Computed values

crystal & case & theory & enthalpy relative to the I$\bar{4}$3d phase [meV per atom] \\
\hline
γ-silicon nitride & P = 4 GPa & GGA-PBEsol & -39.68 \\